1. amorphous Si3N4 with 4.3 NH2 and 4.3 NH per nm², C atom (in C5HF6O2, which has no bond to the surface; bonded to O and 2 C; one of 2 alike) of reacted hexafluoroacetylacetone (enol) (split into C5HF6O2 (with no bond to the surface) and H (on N)), coverage 0.86 per nm²: PBEsol ΔSCF on r²SCAN+rVV10 geometries (remark: its lab check passed, but had no case like this; one small patch, and a learned potential made the glass; the surface is metastable, as it has a lower form; other products may be lower; less sure, as electrons probably drifted into a level that the hole pulls down) carbon 1s ionisation energy referred to the adsorbate-free surface's vacuum level after calibration against a single measured line 291.09 eV
2. loss of one H atom from adsorbed SiH₄ to the Mo(110) surface, leaving SiH₃* and H*, at a chlorine precoverage of 8.9 atoms per nm², 1.12 nm² cell: harmonic transition-state theory on RPBE//rev-vdW-DF2 (remark: the layer rearranges into a higher form than its reference, and a lower one may exist; the barrier may be far too high, as the top wasn't joined to the reactant; getting through the layer probably has a higher barrier; no saddle, as the path falls straight to the products) log10 of the reverse rate constant in s⁻¹ at 300 °C, per site at unit coverages 11.9, log₁₀ of the reaction probability per gas-surface collision at 300 °C, without blocking by the layer -15.5
3. amorphous GaZnO_x (Ga/Zn = 5/1), O atom (bonded to 3 Ga; 2.77 Å from the defect) at interstitial H (charge -1; as a hydroxyl; nearest metals Ga at 2.4 Å, Ga at 2.6 Å, Ga at 2.6 Å, Ga at 2.8 Å and Zn at 2.8 Å): HSE06 on r²SCAN geometries (remark: such values missed their lab check; a learned potential made the glass; it may ionize in a larger cell; metals trap two of the electrons, and in HSE06 such forms are almost never as stable as charge +1; includes a lasting rearrangement of the glass; the sign means little, as η is near 1) nuclear quadrupole coupling constant C_Q of ¹⁷O 3.83 MHz
4. gas-phase dissociative ionization e⁻ + FeCp(SiH3)(CO) → FeCp(CO) + SiH3⁺ + 2 e⁻: r²SCAN-D4//ωB97X-D3(BJ) (remark: not checked against measurements) E_th (thermochemical, 0 K) 10.45 eV
5. Si₀.₅Ge₀.₅(100)-(2×1) surface, each dimer atom capped by one H, etch step (*Si)2(*SiH)GeF + HF(g) + H2O(g) → (*Si)(*SiH)GeF2 + *SiH + H2O(g) (HF breaking the Ge-Si back bond, with H2O as the proton's relay), at a site where one Ge atom starts bonded to F at 1.76, Si at 2.40, Si at 2.41, Si at 2.45 Å, 1.22 nm² cell: transition-state theory on r²SCAN+rVV10 (remark: this method missed its lab check on barriers; one random arrangement of the alloy; other bonds change too) log10 of the rate constant (s⁻¹) from the adsorbed state at 25 °C -15.5, log10 of the rate constant (s⁻¹) from the adsorbed state at 250 °C -3.9, log10 of the rate constant (s⁻¹) from the adsorbed state at 600 °C 2.3
6. an isolated pair of neutral Cs and Au atoms, lowest electronic state found, head-on collision, by centre-of-mass energy: scalar-relativistic Hartree-Fock (remark: not checked against measurements) minimum approach distance at an energy of 1 eV 2.380 angstrom, minimum approach distance at an energy of 3 eV 2.174 angstrom, minimum approach distance at an energy of 10 eV 1.873 angstrom, minimum approach distance at an energy of 30 eV 1.592 angstrom, minimum approach distance at an energy of 100 eV 1.296 angstrom, minimum approach distance at an energy of 300 eV 1.044 angstrom
7. the aqueous equilibrium [Ni(H2O)6]²⁺ + C2H3O3⁻ ⇌ [Ni(C2H3O3)(H2O)4]⁺ + 2 H2O, ligand, in any protonation state: glycolate: ωB97M-V/SMD//B3LYP-D4 with 12 explicit outer waters (remark: this method missed its lab check; the method's mean absolute error on like measurements is 1.8 log units) log10 of the association constant at 25 °C 7.2, standard Gibbs free energy of reaction at 25 °C -41.3 kJ/mol
8. isolated Na⁰–W⁰ atom pair, lowest electronic state found, spin-unrestricted: scalar-relativistic r²SCAN expectation value of the total spin-squared operator S² at r = 2 Å 8.90, expectation value of the total spin-squared operator S² at r = 2.2 Å 8.91, expectation value of the total spin-squared operator S² at r = 2.4 Å 8.92, expectation value of the total spin-squared operator S² at r = 2.6 Å 8.95
9. bare Cu(111) slab, reaction C3H7Cl2Si* + H2 → C3H8Cl2Si + H* at a full inhibitor layer of trichloro(propyl)silane (bound by Si(nPr)Cl3 → SiC3H7Cl2* + Cl*; 2.0 per nm²), 1.48 nm² cell, gas at 10 Pa: transition-state theory on r²SCAN+rVV10 (remark: this method missed its lab check on layers' densities and losses) log10(k_−1/s⁻¹) for the reverse step at 250 °C 9.3, E_a for desorption of the gaseous product (Arrhenius, 250 °C) 0.83 eV, log10 of the frequency factor for desorption of the gaseous product in s⁻¹ at 250 °C 17.0, log10 k in s⁻¹ for the product desorption step at 250 °C 9.0, log10 of the reactive uptake coefficient at 250 °C -7.5
10. polar orthorhombic (Pca21) ZrO2 with Ba on 6.25% of the cation sites and compensating vacancies on 3.12% of the O sites, (111) film at -2% biaxial strain, one quasi-random Zr30Ba2O62 cell: r2SCAN (remark: not checked against measurements) ⟨ε^S⟩, static relative permittivity 26.7, static relative permittivity ε_r along the film normal at constant strain 29.9, mean optical dielectric constant 4.96, static dielectric constant along the long a axis at fixed strain 22.2, strain-clamped static dielectric constant ε_bb 25.1, static dielectric constant parallel to the polarization axis c at constant strain 32.9
11. Ni(CH₃N(CH₂)CH₂CH₂N(CH₃)CH₃)Cl₂ adsorbate on NiSi(111) with mixed Ni/Si termination: rev-vdW-DF2 (remark: some starts fell apart, so it may be short-lived) closest Ni(ads)–Si(surf) contact 2.21 angstrom, shortest Ni_ads–Ni_surf distance 2.66 angstrom, closest C(ads)–Si(surf) contact 1.93 angstrom, closest Cl(ads)–Ni(surf) contact 2.29 angstrom, closest Cl(ads)–Si(surf) contact 2.19 angstrom, longest C-N bond length in the adsorbate 1.50 angstrom
12. gas-phase reaction Pt(CH3)3Cp → Pt(CH3)2 + cyclo[CH(CH3)CHCHCHCH]: transition-state theory on ωB97M-V//PBE0-D3(BJ) with Lindemann falloff (remark: this method missed its lab check on main-group rates) lg(k/s⁻¹) at 300 °C in 100 Pa of N₂ -5.8
13. the gas-phase reaction MoO2Br2 + SiF(OSiH3)3 → MoO2BrF + SiBr(OSiH3)3, second reactant: a molecular model of a fluoride; surface modeled: silica: ωB97X-D3(BJ) entropy change from separated reactants to the transition state on the singlet potential energy surface at 298 K and 1 bar -220.5 J/(mol K), zero-point energy of the singlet transition state relative to the separated reactants 3.7 kJ/mol
14. gas-phase dissociation PdCp(NH2) → PdCp + NH2: r²SCAN-D4//ωB97X-D3(BJ) (remark: not checked against measurements; a structure keeps a stray imaginary mode) BDE at 0 K 2.48 eV
15. amorphous indium gallium zinc oxide with an atomic ratio of In:Ga:Zn = 1:3:6, Zn atom (bonded to 4 O; to 5 O without the defect; 3.15 Å from the defect) at interstitial H (charge -1; as a hydroxyl; nearest metals Zn at 2.5 Å, Zn at 2.6 Å, Zn at 2.7 Å, Ga at 2.8 Å and Ga at 2.8 Å): HSE06 on r²SCAN geometries (remark: such values missed their lab check; a learned potential made the glass; metals trap two of the electrons, and in HSE06 such forms are almost never as stable as charge +1) ⁶⁷Zn quadrupolar coupling constant C_Q -16.7 MHz
16. perovskite BaTiO3 with 2 Nb for Ti and 1 Ba vacancy in 8 formula units, lowest arrangement found, stress-free, space group Cm, pseudocubic axes a ≤ b ≤ c: PBEsol (remark: not checked against measurements) cell length a 3.991 angstrom, lattice parameter b 3.991 angstrom, unit-cell edge length c 4.002 angstrom, V per formula unit 63.75 Å^3, average inter-octahedral bond angle at the shared anions 173.6 deg, largest cell-angle deviation Δθ_max from 90° 0.2 deg